| Crystal | System | Method | Remark | Result |
|---|---|---|---|---|
| InGaZnO4 in the amorphous phase | O atom (neighbours Ga at 1.82 Å (which has 4 O), Ga at 1.84 Å (5 O), Zn at 2.10 Å (4 O)), defect-free, quenched sample 2, 1 eV broadening, energy scale calibrated to ZnO's measured peak | r2SCAN with a full core hole | not checked against measurements; a learned potential made the glass | σ_peak (O K-edge absorption, 1st of 3 peaks) 1.39 Mb; O K-edge XAS peak cross-section (peak 2 of 3) 0.70 Mb; maximum cross-section of the 3rd of 3 peaks in the O K-edge absorption spectrum 0.47 Mb |
| gaseous WF5 | name: tungsten pentafluoride | binary-encounter-Bethe (BEB) theory on Hartree-Fock orbitals with an ωB97M-V threshold | not checked against measurements; Hartree-Fock's electronic state may differ from DFT's | kiz (Maxwellian, Te = 2 eV) 4.3e-17 m³/s; kiz (Maxwellian, Te = 3 eV) 3.8e-16 m³/s; kiz (Maxwellian, Te = 5 eV) 3.5e-15 m³/s; kiz (Maxwellian, Te = 10 eV) 2.8e-14 m³/s |